Computed values

Q: What does DFT (PBE) give for a (101̄1)-cut slab of Ni₃S₂ (roughly 8 Å in thickness, outermost Ni sites occupied by V)?
A: The mean distance to the nearest neighbour is 2.241 Å, the height between the outermost atoms is 6.585 Å and the distance from a replaced site to the nearest atom of the rest of the film is 2.288 Å.

Q: What does r2SCANh give for HgTe (F-43m)?
A: The calculated band gap is 0.29 eV.
As measured, HgTe (F-43m) has a band gap of 0.0 eV (300 K).

Q: What does DFT (PBE) give for Pb₂S₃Sn (010) (#11) (8.4 Å thick film)?
A: The ionization energy is 4.62 eV.

Task: estimate the AM05 result for In-site Mg in InN₃Sc₂ (#164) (1 in every 8 substituted) (remark: doubtful: it includes the strain energy of another functional's geometry).
Answer: substitution energy -1.30 eV

Q: What does SCAN give for CGe₇ (#156) (remark: doubtful)?
A: The density of states within about 0.4 eV of the Fermi level is 0.110 states/eV per atom.

Q: What does MACE-MPA-0 (machine-learned potential) give for P substituting for S (site 2 of 4) in TiMoS4 (R3m) (1 in 16) (remark: doubtful: it includes the strain energy of another functional's geometry)?
A: The substitution energy is 1.78 eV.

Task: estimate the hybrid DFT (HSE06) result for α-quartz GeO₂ (0001) (#152) (7.5 Å thick film).
Answer: calculated smallest direct gap 4.692 eV
When bulk GeO2 (hexagonal, quartz type, P3121) is measured, the band gap is 6.6 eV.

Task: estimate the DFT (PBEsol) result for the (110) surface of chalcopyrite CdGeP2 (I-42d) (4.0 Å film).
Answer: calculated smallest direct gap 1.249 eV
In experiments on bulk CdGeP2 (I-42d), the band gap is 1.8 eV (0 K).

Task: estimate the DFT (PBEsol) result for a (110) film of SiO2 (about 9 Å thick, with Se for the outermost O).
Answer: mean distance to the nearest neighbour 1.836 Å, height between the outermost atoms 9.987 Å and distance from a replaced site to the nearest atom of the rest of the film 2.355 Å

Q: What does DFT-LDA give for BiO₄P (#63)?
A: The calculated smallest direct gap is 3.898 eV.

Q: What does PBE+D3(BJ) give for CuInS₂ (112̄0) (#156) (7.9 Å thick film) (remark: doubtful: it includes the strain energy of another functional's geometry)?
A: The surface energy is 0.53 J/m².

Q: What does DFT (PBE) give for the (110) surface of Al2Pd3 (I4/mmm) (4.4 Å film)?
A: The surface energy is 1.26 J/m².

Q: What does DFT-LDA give for a neutral I vacancy in Li4NI (R-3m) (24-atom cell) (remark: doubtful)?
A: The net spin moment of the cell is 0.110 μB and the largest spin moment on one atom is 0.014 μB.

Q: What does DFT (PBEsol) give for a neutral Li interstitial in Cu2InAlO4 (R-3m) (32-atom cell)?
A: The largest shift of a host atom is 0.294 Å.

Task: estimate the DFT (PBEsol) result for As₂In₄NP (#1).
Answer: lattice constant a 4.063 Å, lattice constant b 7.043 Å, lattice constant c 7.759 Å, density 5.708 g/cm³, mean distance to the nearest neighbour 2.381 Å and mean distance from P to its 4 nearest neighbours 2.536 Å

Task: estimate the DFT (PBEsol) result for GeMgN₂ (#156).
Answer: lattice constant a 3.209 Å, lattice constant c 5.372 Å, density 4.330 g/cm³, mean distance to the nearest neighbour 1.876 Å and shortest distance between two atoms 1.761 Å
Experiment gives GeMgN2 (Pna21) a density of 4.41 g/cm³ (X-ray density, X-ray powder diffraction).

Q: What does DFT (PBEsol) give for N₃TiZr₂ (101̄0) (#164) (10.9 Å thick film)?
A: The mean distance to the nearest neighbour is 2.103 Å, the distance between the film's outermost nuclei is 9.706 Å and the shortest distance between two atoms is 1.916 Å.

Q: What does hybrid DFT (HSE06) give for HfZrO4 (Pc)?
A: The calculated smallest direct gap is 5.958 eV.

Task: estimate the DFT (PBEsol) result for CuNiS₈Zn₂ (#2).
Answer: volume 15.9 Å³ per atom

Q: What does PET-MAD-S 1.6 (machine-learned potential) give for ordered GaP₀.₄As₀.₄Sb₀.₂ (#44)?
A: The formation energy is -0.40 eV per atom.

Task: estimate the DFT (PBEsol) result for C14 Al₂Hf (101̄0) (#194) (4.5 Å thick film).
Answer: mean distance to the nearest neighbour 2.687 Å, distance between the film's outermost nuclei 3.338 Å and shortest distance between two atoms 2.500 Å

Q: What does MACE-MPA-0 (machine-learned potential) give for the (001) surface of baddeleyite-type TiO2 (P21/c) (9.9 Å film)?
A: The surface energy is 0.42 J/m².
As measured, TiO2 (rutile, P42/mnm) has a mean surface energy of 2.2 J/m² (surface enthalpy).

Q: What does DFT-LDA give for a neutral Si vacancy defect (next to 3 Ge, 5 Mo and 2 Si) in GeMo₃Si₅ (#42) (supercell of 27 atoms)?
A: The density of states within about 0.4 eV of the Fermi level is 0.398 states/eV per atom.

Q: What does DFT (PBEsol) give for the (110) surface of In2O3 (C2/m) (9.5 Å film)?
A: The electron affinity is 5.07 eV.
As measured, In2O3 (Ia-3) has an electron affinity of 4.5 eV.